[DLPNO-CCSD(T)/CBS//B3LYP-D4 plus ωB97M-V/SMD solvation] HF₂⁻ attack on SiH₂(SiH₃)–Br (molecular model of silicon after a halogen etch) in water with rupture of the Si–Br bond, explicit solvation by 3 further H2O, 1 mol dm⁻³ etchant, by an associative mechanism (remark: this method missed its lab check; the change with temperature is unreliable; rough, as its top isn't a saddle): log10 of the Eyring rate per bond in s⁻¹ (80 °C, 1 mol/L of etchant) = 6.4
[HSE06 on r2SCAN+rVV10 geometries] unsupported 8-cation-layer (101) slab cleaved from ferroelectric o-HfO₂ (Pca21), c as polar axis, peroxo groups on both surfaces from 1 additional O per 36 Å² on each (remark: not checked against measurements; it may have no barrier to the lower form; only metastable; the k-mesh can miss a band edge): electron affinity (from the bulk band edge, polarization's positive face) = 1.54 eV, electron affinity (from the bulk band edge, polarization's negative face) = 3.83 eV
[GGA-PBEsol] wurtzite ZnO with Ca on 16.7% of the cation sites, stress-free, one quasi-random Zn40Ca8O48 cell (remark: not checked against measurements): electromechanical coupling kt² = 13.0 %
[GGA-PBEsol] Ta_3/ML-WSe₂ (ML = monolayer), adsorbed without reacting with the surface (remark: the same calculation in r2SCAN+rVV10 missed its lab check): energy of the heaped or upright form less the flat-lying form = 0.98 eV
[r2SCAN+rVV10] rutile phase of TiO₂, (100) film strained 50% of the way to the lattice of IrO2, space group Pnn2 (remark: not checked against measurements; functionals give different space groups): share of O in the valence band edge = 0.99, share of Ti in the conduction band edge = 0.96
[r2SCAN on rescaled PBEsol geometries] cobalt (Co) [Fm3̄m], freestanding 0.73-nm-thick (110)-oriented thin film, 6 monolayers, 300 K, transport along [11̄0] (remark: not checked against measurements): ballistic conductance per width (Fermi level shifted by -0.2 eV) = 13.0 G₀/nm, ballistic conductance per width (Fermi level shifted by -0.1 eV) = 12.4 G₀/nm, ballistic conductance per width (Fermi level shifted by +0.1 eV) = 12.7 G₀/nm, ballistic conductance per width (Fermi level shifted by +0.2 eV) = 12.7 G₀/nm
[r2SCAN+rVV10//rev-vdW-DF2] reaction Cu(hfac)2* → Cu(CF3C(O)CC(CF3)O)(hfac)* + H* on Al-terminated θ-CuAl2(001) precovered with 21.9 Cu per nm², 1.83 nm² cell, hfac: hexafluoroacetylacetonate (remark: the same calculation in rev-vdW-DF2 missed its lab check on clean surfaces' barriers; the surface itself rearranges; counts from the reactant's rearranged layer; the layer is metastable; it binds differently on the clean surface): energy of the transition state less that on the clean surface, both relative to the gas = 1.43 eV
[LAK on r2SCAN geometries] a-InZnO (In:Zn = 1:1), H atom (neighbours In at 1.81 Å (which has 4 O); nearest O at 2.62 and 2.73 Å) at interstitial H (charge -1; as H on metal; nearest metals In at 1.8 Å, Zn at 2.3 Å, Zn at 2.6 Å, Zn at 2.7 Å and In at 3.2 Å) (remark: such values missed their lab check, which had only other elements; a learned potential made the glass; usually not the lowest form at this charge): quadrupole coupling C_Q of ²H = 0.047 MHz, field-gradient asymmetry η = 0.12